First-principles data

Q: What does r2SCAN+rVV10 give for a ferroelectric Pca2_1 Hf0.5Zr0.5O2(001) film sandwiched between Mo(110) electrodes under short-circuit conditions (8 cation planes thick, ordered alloy, bcc Mo strained to fit the film, abrupt single-domain model, polarization counted from cubic fluorite, with 1/2 F added for each outermost cation at its top interface, at the bottom electrode) (remark: this method missed its lab check; includes any change in the interface's bonding)?
A: The change in the electron barrier on polarization switching (pointing away from the electrode minus toward it) is 0.15 eV, the change in the electron barrier on polarization switching (pointing away from the electrode minus toward it, scaled to a thick film) is 0.14 eV and the effective screening length is 0.012 Å.